DFT results

Task: estimate the r2SCAN+rVV10//rev-vdW-DF2 result for Ti(HN(CH3)2)(N(CH3)2)(NH) adsorbed on N/Ti-terminated TiN(100) (remark: the same calculation in rev-vdW-DF2 missed its lab check).
Answer: E_f (vs. Ti(s), CH4(g), NH3(g), H2(g)) 1.34 eV

Task: estimate the optB88-vdW//rev-vdW-DF2 result for CH3N(CH)CCH adsorbed on the Al/Co-terminated CoAl(110) surface (remark: the same calculation in rev-vdW-DF2 missed its lab check).
Answer: formation energy relative to CH4(g), NH3(g) and H2(g) 4.39 eV

Task: estimate the RPBE//rev-vdW-DF2 result for SiH2OC(CF3)(CHC(CF3)(O)) adsorbed on the Ru(0001) surface (remark: the same calculation in rev-vdW-DF2 missed its lab check).
Answer: formation energy with respect to gaseous H2O, CH4, SiH4, HF and H2 9.80 eV

Task: estimate the RPBE//rev-vdW-DF2 result for Mo(CH3NCH2)(N(CH3)2) adsorbed on Si-terminated tetragonal MoSi2(112) (remark: the same calculation in rev-vdW-DF2 missed its lab check).
Answer: E_f (vs. Mo(s), CH4(g), NH3(g), H2(g)) 4.01 eV

Task: estimate the optB88-vdW//rev-vdW-DF2 result for Mo(OH) on Si-terminated Mo3Si(110) (remark: the same calculation in rev-vdW-DF2 missed its lab check).
Answer: ΔEf (vs. Mo(s), H2O(g), H2(g)) -0.21 eV

Task: estimate the RPBE//rev-vdW-DF2 result for ZnBr adsorbed on Mo(110) (remark: the same calculation in rev-vdW-DF2 missed its lab check).
Answer: ΔEf (vs. Zn(s), HBr(g), H2(g)) -1.72 eV

Q: What does RPBE//rev-vdW-DF2 give for Ti(cyclo[CCHCHCHCH])Cl3 adsorbed on Al-terminated γ-TiAl(110) (remark: the same calculation in rev-vdW-DF2 missed its lab check)?
A: The E_f (vs. Ti(s), CH4(g), HCl(g), H2(g)) is 2.29 eV.

Task: estimate the RPBE//rev-vdW-DF2 result for single-atom O adsorbate on the Ir(111) facet (remark: the same calculation in rev-vdW-DF2 missed its lab check).
Answer: energy of formation from H2O(g) and H2(g) 0.85 eV

Task: estimate the HSE result for one Cl atom replacing one O atom in a-InGaZnO4 (at an O site originally bonded to Ga at 1.86 Å, Zn at 1.97 Å, In at 2.21 Å, Fermi level at the conduction band minimum, against ½Cl2 and ½O2) (remark: a learned potential made the glass; not checked against measurements; one site in one model).
Answer: formation energy of the defect in the +1 charge state 2.23 eV

Task: estimate the HSE result for the O-site N dopant in amorphous InGaZnO (In/Ga/Zn = 2/1/2) (at an O site originally bonded to Ga at 1.78 Å, Ga at 1.91 Å, In at 2.15 Å, Fermi level at the conduction band minimum, against ½N2 and ½O2) (remark: a learned potential made the glass; not checked against measurements, and a related check on crystals missed; a single hole may be bound too weakly; one site in one model).
Answer: formation energy of the defect in the 0 charge state 4.88 eV

Task: estimate the HSE result for the O-site N dopant in amorphous InGaZnO (In/Ga/Zn = 5/1/3) (at an O site originally bonded to Zn at 1.90 Å, Zn at 2.10 Å, In at 2.11 Å, In at 2.15 Å, Fermi level at the conduction band minimum, against ½N2 and ½O2) (remark: a learned potential made the glass; not checked against measurements, and a related check on crystals missed; a single hole may be bound too weakly; one site in one model).
Answer: formation energy of the defect in the 0 charge state 4.74 eV

Q: What does r2SCAN+rVV10//rev-vdW-DF2 give for Al(CH3)Cl adsorbed on the Rh (111) facet (remark: the same calculation in rev-vdW-DF2 missed its lab check; some starts fell apart, so it may be short-lived; the slab's lower magnetic state isn't used)?
A: The E_f (vs. Al(s), CH4(g), HCl(g), H2(g)) is -2.68 eV.

Task: estimate the r²SCAN result for interstitial F in amorphous In-Ga-Zn-O with an In:Ga:Zn atomic ratio of 1:3:2 (at a site where it rests at charge -1 as a fluoride ion, with F bonded to Zn at 2.04 Å, In at 2.22 Å, In at 2.23 Å, Fermi level at the conduction band minimum, against ½F2) (remark: a learned potential made the glass; not checked against measurements; one site in one model).
Answer: formation energy of the defect in the -1 charge state -3.45 eV

Task: estimate the rev-vdW-DF2 result for adsorbed CH3CHC on β-phase Mo2N(001) with a mixed Mo–N termination (remark: this method missed its lab check).
Answer: energy of formation from CH4(g) and H2(g) 1.73 eV

Q: What does r2SCAN+rVV10//rev-vdW-DF2 give for NH2N adsorbed on W(110) (remark: the same calculation in rev-vdW-DF2 missed its lab check)?
A: The energy of formation from NH3(g) and H2(g) is -0.50 eV.

Q: What does HSE give for interstitial H near the interface of HfO2/SiO2 on Si(110) (2.3 Å into the amorphous HfO2 from interface 3, the second interface of SiO2 with HfO2, bonded to 1 O at charge +1, bonded to 3 Hf at charge -1, Fermi level at the VBM of Si, against H2 molecules) (remark: one site in one model; its depth differs with its charge; not checked against measurements)?
A: The formation energy, charge state +1 is -0.67 eV.

Q: What does r²SCAN give for interstitial H near the interface of nitrided SiO2 on 4H-SiC(11-20) (3.8 Å into the 4H-SiC from interface 2, bonded to 1 C + 1 Si at charge +1, bonded to 3 Si at charge -1, Fermi level at the VBM of 4H-SiC, against H2 molecules) (remark: one site in one model; not checked against measurements)?
A: The formation energy, charge state +1 is 0.98 eV, the formation energy, charge state 0 is 2.97 eV and the formation energy, charge state -1 is 3.77 eV.

Task: estimate the RPBE//rev-vdW-DF2 result for SiF3 adsorbed on Si-terminated C54-TiSi2(111) (remark: the same calculation in rev-vdW-DF2 missed its lab check).
Answer: formation energy relative to HF(g), SiH4(g) and H2(g) -3.48 eV

Q: What does HSE give for oxygen vacancy near the HfO2/Si(001) interface (6.6 Å into the amorphous HfO2 from interface 2, the lower (001) face of Si against HfO2, at a site bonded to 3 Hf, Fermi level at the VBM of Si, against O2 molecules) (remark: one site in one model; a lower structure may be missing; not checked against measurements)?
A: The formation energy, charge state +2 is 3.70 eV.

Q: What does r2SCAN+rVV10//rev-vdW-DF2 give for CH3C(CH2)(CH3)N on Si-terminated Mo5Si3(110) (remark: the same calculation in rev-vdW-DF2 missed its lab check)?
A: The formation energy relative to CH4(g), NH3(g) and H2(g) is 2.43 eV.

Task: estimate the r²SCAN result for chlorine interstitial defect in a-Ga-Zn-O, Ga/Zn = 1/2 (at a site where it rests at charge -1 as a chloride ion, with Cl bonded to Ga at 2.44 Å, Zn at 2.77 Å, Fermi level at the conduction band minimum, against ½Cl2) (remark: a learned potential made the glass; not checked against measurements; one site in one model).
Answer: formation energy of the defect in the -1 charge state -1.44 eV

Q: What does optB88-vdW//rev-vdW-DF2 give for CH2CC adsorbed on the Al/Ir-terminated IrAl(110) surface (remark: the same calculation in rev-vdW-DF2 missed its lab check)?
A: The energy of formation from CH4(g) and H2(g) is 4.09 eV.

Task: estimate the r2SCAN+rVV10//rev-vdW-DF2 result for CH2CH adsorbed on the Ni (111) facet (remark: the same calculation in rev-vdW-DF2 missed its lab check).
Answer: energy of formation from CH4(g) and H2(g) 1.97 eV

Q: What does r2SCAN+rVV10//rev-vdW-DF2 give for CH3CH2CH2 adsorbed on Si-terminated MnP-type RhSi(011) (axes b < a < c) (remark: the same calculation in rev-vdW-DF2 missed its lab check)?
A: The energy of formation from CH4(g) and H2(g) is 1.06 eV.

Task: estimate the HISS result for interstitial molecular O2 in amorphous indium zinc oxide (In:Zn = 1:1) (at a site beside a void where it rests at charge 0 as a triplet O2 molecule, with O bonded to Zn at 2.39 Å, and O bonded to Zn at 2.46 Å, Fermi level at the conduction band minimum, against O2 gas) (remark: a learned potential made the glass; not checked against measurements, and a related check on crystals missed; without dispersion; one site in one model; includes a lasting rearrangement of the glass).
Answer: formation energy of the defect in the -2 charge state -0.22 eV

Task: estimate the HISS result for an O vacancy holding two H in amorphous In-Ga-Zn oxide (In:Ga:Zn = 3:2:1) (mean over sites, Fermi level at the conduction band minimum, against ½O2 and ½H2) (remark: a learned potential made the glass; not checked against measurements).
Answer: formation energy of the defect in the +2 charge state 3.35 eV and formation energy of the defect in the 0 charge state 4.16 eV

Task: estimate the DD-PBE0 result for one N atom replacing one O atom in a-Ga2O3 (at an O site originally bonded to Ga at 1.90 Å, Ga at 1.90 Å, Ga at 1.98 Å, Fermi level at the conduction band minimum, against ½N2 and ½O2) (remark: a learned potential made the glass; not checked against measurements, and a related check on crystals missed; one site in one model).
Answer: formation energy of the defect in the +1 charge state 7.43 eV and formation energy of the defect in the -1 charge state 2.50 eV

Task: estimate the HSE result for the self-trapped-hole peroxide state (q = +2) in a-In-Ga-Zn-O with In:Ga:Zn = 4:2:3 (on atoms within a few Å of an O site at the top of the valence band, originally bonded to In at 2.10 Å, In at 2.11 Å, In at 2.17 Å, Zn at 2.34 Å, Fermi level at the conduction band minimum, against the perfect film) (remark: a learned potential made the glass; not checked against measurements, and a related check on crystals missed; one site in one model).
Answer: formation energy of the defect in the +2 charge state 3.06 eV

Q: What does optB88-vdW//rev-vdW-DF2 give for HCOO adsorbed on the Cu (111) facet (remark: the same calculation in rev-vdW-DF2 missed its lab check)?
A: The formation energy relative to H2O(g), CH4(g) and H2(g) is 1.22 eV.

Q: What does HSE give for oxygen vacancy in amorphous In–Ga–O (In:Ga = 1:1) (mean over 8 sites with 2 In + 1 Ga around the O site, Fermi level at the conduction band minimum, against ½O2) (remark: a learned potential made the glass; not checked against measurements)?
A: The formation energy of the defect in the +2 charge state is 3.30 eV.

Task: estimate the r²SCAN result for the O-site N dopant in amorphous InGaZnO (In/Ga/Zn = 2/3/1) (at an O site originally bonded to Ga at 1.83 Å, Ga at 1.87 Å, In at 2.16 Å, Fermi level at the conduction band minimum, against ½N2 and ½O2) (remark: a learned potential made the glass; not checked against measurements, and a related check on crystals missed; one site in one model).
Answer: formation energy of the defect in the +1 charge state 5.80 eV and formation energy of the defect in the -1 charge state 3.91 eV

Task: estimate the optB88-vdW//rev-vdW-DF2 result for Al(C2H5)(acac) on Al3Sc(111) terminated by both Al and Sc (acac: acetylacetonate) (remark: the same calculation in rev-vdW-DF2 missed its lab check).
Answer: E_f (vs. Al(s), CH4(g), H2O(g), H2(g)) 3.17 eV